Simulation summary

Si(100)-(2×1):F with one F per dimer atom, etch step (*Si)2(*SiF)Si• + CF3I(g) → (*Si)2(*SiF)SiI + CF3(g) (the dangling bond taking I from CF3I), in-plane cell area of 1.18 nm² | rev-vdW-DF2//r2SCAN+rVV10 (remark: r2SCAN+rVV10 missed its lab check on barriers; no saddle was found; semilocal DFT tends to lower or remove radicals' barriers) | overall energy barrier (largest increase from any state to a subsequent one, including desorption) 0.13 eV
gaseous Ga(O2CH)2, name: bis(formato)gallium | r2SCAN-D4//ωB97X-D3(BJ) (remark: not checked against measurements) | ionization energy without geometry relaxation 8.63 eV | adiabatic ionization energy 7.24 eV | EA_v 1.46 eV | adiabatic electron affinity including structural rearrangement of the anion 2.48 eV | vertical photodetachment energy of the anion in its rearranged form 3.47 eV
HF attack in aqueous solution that breaks the Si–Si bond of the silicon model compound SiH₃-SiH₃, 3 additional explicit H₂O, etchant at 1 mol L⁻¹, associative reaction path | r2SCAN-D4/SMD//B3LYP-D4 (remark: this method missed its lab check) | free energy of the pre-reaction complex with respect to the isolated reactants at 25 °C 28.3 kJ/mol | Gibbs free energy of the intermediate (adduct) relative to the separated reactants at 25 °C 79.6 kJ/mol | ΔG(TS2) vs. separated reactants (Si–Si cleavage, 2 H transfers, 25 °C) 104.2 kJ/mol | Gibbs free energy change from the separated reactants to the product complex at 25 °C -47.8 kJ/mol
stack of pseudomorphic Ge on Si(001), interface ID: 2 | TASK (remark: not checked against measurements) | conduction band offset (CBM of Si less that of Ge) -0.49 eV
free pair of neutral potassium and osmium atoms, zero of energy at infinitely separated atoms, lowest electronic state obtained | scalar-relativistic MP2 (remark: not checked against measurements; lacks spin-orbit coupling, which matters here) | E_int at R = 1 Å 138.7 eV | E_int at R = 1.1 Å 87.24 eV | E_int at R = 1.2 Å 55.70 eV | E_int at R = 1.3 Å 35.73 eV | E_int at R = 1.4 Å 22.88 eV | E_int at R = 1.5 Å 14.18 eV
cubic Cu₃N | optB88-vdW//rev-vdW-DF2 (remark: not checked against measurements) | ΔfH at T = 298 K, harmonic, referenced to Cu(s) + N₂(g) at p(N₂) = 1 bar 0.233 eV/atom
Mo(110) with adsorbed CCHCHCHCCC | r2SCAN+rVV10//rev-vdW-DF2 (remark: the same calculation in rev-vdW-DF2 missed its lab check) | formation energy relative to CH₄(g) and H₂(g) 6.67 eV
gas-phase dissociative ionization e⁻ + Mo(CO)4(SMe2) → Mo(CO)4 + Me2S⁺ + 2 e⁻ | B2GP-PLYP-D3(BJ)//ωB97X-D3(BJ) (remark: not checked against measurements) | thermodynamic threshold (T = 0 K) 10.14 eV
Al(OH)⁺ formation from gas-phase AlCl(OH) (e⁻ + AlCl(OH) → Al(OH)⁺ + Cl + 2e⁻) | PBE0-D3(BJ)//ωB97X-D3(BJ) (remark: not checked against measurements) | thermodynamic threshold (T = 0 K) 11.99 eV
bare amorphous InGaZnO4, F atom (bonded to C; one of 2 alike) of intact adsorbed CF2, coverage 0.86 per nm² | r2SCAN on r2SCAN+rVV10 geometries (remark: one small patch, and a learned potential made the glass; at best metastable, as a reacted form is lower; a bond of the surface opens) | Bader atomic charge q(F) in the electronic ground state -0.67 e | q_Bader(F) with the core hole (hole charge included) 0.04 e | adsorbate's uptake of Bader electrons in response to core ionisation (overstates the charge transfer) 0.35 | highest minus lowest initial-state F 1s core-level shift (CLS) among like atoms 0.25 eV
ferroelectric orthorhombic HfO₂, potassium interstitial (Kᵢ) | DFT-r2SCAN | distance between K and its nearest neighbor O in the +1 charge state 2.27 Å | distance between K and its nearest neighbor O in the 0 charge state 2.28 Å
O at the Σ7 (321)[-111] symmetric tilt grain boundary in fcc Cu, interstitial, 1.05 solute atoms per nm² | LAK + Landauer transport (remark: the same calculation in r2SCAN missed its lab check on pure metals' clean boundaries; may not be converged) | RA_doped − RA_clean 0.118 fΩ m² | RA product 0.280 fΩ m² | mean reflection coefficient for electrons 24.2 % | Landauer conductance per unit area 0.8649 ×10¹⁵ S/m²
interstitial O in non-crystalline Ga-Zn oxide of metal ratio Ga:Zn = 1:2, at a site where it rests at charge 0 as a peroxide ion, with O bonded to Zn at 1.97 Å, Ga at 2.21 Å, Zn at 2.24 Å, and O bonded to Zn at 1.93 Å, Zn at 2.00 Å, Fermi level at the conduction band minimum, against ½O2 | HSE06 (relaxed in HSE06) (remark: a learned potential made the glass; not checked against measurements, and a related check on crystals missed; one site in one model; includes a lasting rearrangement of the glass) | charged-state formation energy (q = -2) -1.34 eV
Ir(111) slab, initially bare, with H surface coverage of 5.2 atoms per square nanometre, reaction H(g) → H(surface), cell area 0.76 nm² | RPBE//r2SCAN+rVV10 (remark: r2SCAN+rVV10 missed its lab check) | mean ΔE_rxn from zero up to this coverage -2.64 eV
CH₃CH* dissociation to CH₃* + CH* on Si-terminated MoSi₂(112) (tetragonal phase) | r2SCAN+rVV10//rev-vdW-DF2 (remark: the same calculation in rev-vdW-DF2 missed its lab check) | activation energy from the adsorbed reactant 1.89 eV
decomposition of surface-bound RuO₄ to surface-bound RuO₃ and O on Ru(0001) with 11.8 coadsorbed H atoms per nm², A = 1.02 nm² | optB88-vdW//rev-vdW-DF2 (remark: the same calculation in rev-vdW-DF2 missed its lab check on clean surfaces' barriers) | transition-state level on the energy profile, with the gas-phase reactant as zero -3.21 eV
rutile SnO₂ (P4₂/mnm), gallium-hydrogen pair (Ga_Sn–Hᵢ), global-minimum configuration found for each charge state | DFT-HSE06 (remark: not checked against measurements) | change in defect formation energy at -1.5% volumetric strain under hydrostatic deformation, charge state 0 -46 meV | change in defect formation energy at +1.5% volumetric strain under hydrostatic deformation, charge state 0 37 meV | formation enthalpy change of the defect in charge state 0 with -2% equibiaxial strain in the (001) plane -23 meV | formation enthalpy change of the defect in charge state 0 with +2% equibiaxial strain in the (001) plane -36 meV | change in defect formation energy at -1% strain under uniaxial stress along [100] for charge state 0, most favorable orientation -22 meV | change in defect formation energy at +1% strain under uniaxial stress along [100] for charge state 0, most favorable orientation -23 meV
bare Co(0001) surface, surface Co atom (bonded to 9 Co, and to N of the adsorbate; 0.2 Å above the adsorbate-free surface's top heavy atom; one of 2 alike) beside intact adsorbed SiMe2(NMe2)2, θ = 1.19 nm⁻² | RPBE ΔSCF on r2SCAN+rVV10 geometries (remark: its lab check passed, but had no case like this; about the mean of a spin-split line) | Co 2p3/2 CLS relative to the substrate component -0.17 eV
amorphous MoO₃ slab with a surface OH density of 4.1 per nm², modeling the native oxide on molybdenum, inhibitor layer of pyridine (bound by pyridine → C5H4N* + H*), supercell area of 1.46 nm² | rev-vdW-DF2//r2SCAN+rVV10 (remark: r2SCAN+rVV10 missed its lab check on layers' densities and losses; its electronic state is in doubt; not fully relaxed; one more molecule would fit; one patch of a glass that a learned potential made; sensitive to the site; some protons have moved; this layer may not form) | saturation coverage, until sites run out or further molecules gain over 1.0 eV less than the first 1.4 molecules per nm²
ordered Hf₀.₅Zr₀.₅O₂ (Pc), nitrogen interstitial (Nᵢ), polar orthorhombic phase, Hf and Zr in alternate (001) planes, charge +1, atom: O with 1 N at 1.41 Å, 2 Zr at 2.13 to 2.26 Å and 1 Hf at 2.62 Å, 1.4 Å from the defect | r2SCAN ΔSCF (remark: such values missed their lab check) | oxygen 1s core-electron binding energy minus its value at the same site in the defect-free lattice 2.34 eV | O 1s XPS chemical shift vs. the mean of all oxygen sites in the defect-free crystal 2.12 eV | initial-state contribution to the O 1s core-level shift relative to the same site in the perfect crystal 2.18 eV | final-state relaxation contribution to the O 1s BE shift from the perfect-lattice value at the same site 0.16 eV
InGaZnO₄:Sn (R3m) at a doping concentration of 7.7×10²⁰ cm⁻³ (6.25% of Ga replaced), non-SOC calculation, crystal with distinct Ga and Zn layers, ordered array of charge-neutral dopants, undoped lattice constants from r2SCAN | LAK on r2SCAN geometries (remark: not checked against measurements) | free-electron count per dopant 1
F in place of O at the 180° domain wall on (010) in polar orthorhombic (Pca21) HfO2, with the tetragonal pattern reversed and the polar layers in register, which is locally Pbca, charge +1, defect at (0.25, 0.75, 0.25) of the non-polar parent's cell, 3-fold O site, one defect per 53 Å² of wall | HSE06 on r2SCAN+rVV10 geometries (remark: not checked against measurements; uncorrected for its images' field, which can attract the wall) | Eb to the domain wall (positive if attractive) 0.001 eV | defect energy offset between the two domains, magnitude 0.000 eV
the gas-phase dissociative ionization e⁻ + SiH3F → SiH3⁺ + F + 2 e⁻ | r2SCAN-D4//ωB97X-D3(BJ) (remark: not checked against measurements) | thermodynamic threshold (T = 0 K) 14.59 eV
gas-phase reaction Al(C2H5)2Cp → Al(C2H5)(CH2)Cp + CH3 | r2SCAN-D4//PBE0-D3(BJ) (remark: not checked against measurements) | heat of reaction, ΔH, at 298 K 312.0 kJ/mol
methylated amorphous SiO₂ with 2.8 Si-CH₃/nm² and 1.4 OH/nm² (model of SiOCH), SiH2I2 adsorbed, supercell area of 1.45 nm² | HSE06-D3(BJ)//r2SCAN+rVV10 (remark: not checked against measurements; one patch of a glass that a learned potential made; the slab may have a lower form) | energy of molecular adsorption, with negative values meaning bound -0.85 eV
Si₂H₆ adsorption on Si-terminated MnP-type RhSi(011), axes ordered b < a < c | optB88-vdW//rev-vdW-DF2 (remark: the same calculation in rev-vdW-DF2 missed its lab check on binding energies; some starts fell apart, so it may be short-lived) | ΔG_ads (harmonic approximation, 200 °C, 10 Pa) 0.50 eV | ΔG_ads (harmonic approximation, 300 °C, 10 Pa) 0.76 eV | ΔG_ads (harmonic approximation, 400 °C, 10 Pa) 1.03 eV
InGaZnO4 (R3m) with Sn on 25% of the Ga sites (3.1×10²¹ cm⁻³), crystal with Ga and Zn in separate layers, periodic array of neutral dopants, at the undoped r2SCAN lattice, no spin-orbit coupling | HSE06 on r2SCAN geometries (remark: not checked against measurements) | impurity scattering potential for electrons (rms matrix element times cell volume) at q = 1.12 Å⁻¹ and 2.69 eV from the conduction band edge 110 eV Å³
gas-phase bond fission of InH(OH₂) yielding In(OH₂) + H | ωB97M-V//ωB97X-D3(BJ) (remark: not checked against measurements) | bond dissociation energy at 0 K 2.63 eV
amorphous In-Ga-Zn-O (In:Ga:Zn = 2:1:1), In atom (bonded to 6 O at 2.13 to 2.39 Å), pristine structure from quench run 2 | LAK on r2SCAN geometries (remark: such values missed their lab check, which had only other elements; a learned potential made the glass) | ¹¹⁵In quadrupolar coupling constant C_Q 142 MHz
Ba₅Sn₃ (I4/mcm), relaxed using the r2SCAN functional | LAK (remark: its Fermi surface is small, so slight doping could change this greatly) | ⟨vF⟩ 2.49 ×10⁵ m/s
Gd-substituted wurtzite AlN (16.7% cation-site substitution), (0001) film, +2% biaxial strain, one Al₄₀Gd₈N₄₈ SQS | DFT (LDA) (remark: not checked against measurements) | a 3.272 Å | unit-cell edge c 4.975 Å
theta-Al2O3 (C2/m), vacancy of Al, charge +2, spin 3/2, on the Al site with 4 O at a mean 1.77 Å, about C1 symmetry, nucleus: O with 3 Al at 1.76 to 1.84 Å, 7.68 Å from the atom with the most spin | r2SCAN on HSE06 geometries (remark: a lower, rearranged state exists; the state is in doubt; the ground state is unsure; in a test radical the isotropic part was over 25% off the all-electron value) | ¹⁷O hyperfine coupling (Axx + Ayy + Azz)/3 -3.22 MHz | uniaxial hyperfine constant b of the oxygen-17 nucleus (A∥ = a + 2b) -2.33 MHz